Simulation summary

Q: What does r²SCAN give for AlInBeSe2S2 [C2]?
A: The cell volume per atom is 22.6 Å3/atom.

Task: estimate the vdW-DF2 result for PoTe3Se8 [P2/m].
Answer: cell volume per atom 32.1 Å3/atom